- Ca3Mg2In2, film, in (001) orientation,, thickness ≈ 10 Å, indices referred to the ordered cell, Ba substituted for the outermost Ca: PBEsol DOS near EF (about ±0.2 eV) 0.709 states/eV per atom
- SrTl3, film, in (111) orientation,, roughly 8 Å in thickness, outermost Sr sites occupied by La: PBEsol (remark: doubtful: the k-mesh, or the interpolation on it, may be too coarse) DOS near EF (about ±0.2 eV) 0.747 states/eV per atom